monoclinic SnCu3O4 [C2/m, monoclinic]; r2SCAN+rVV10; max. atomic moment: 0.62 μB; saturation magnetic polarisation J_s: 0.00 T; ferromagnetic stabilization energy relative to the lowest competing magnetic order: -8 meV per magnetic atom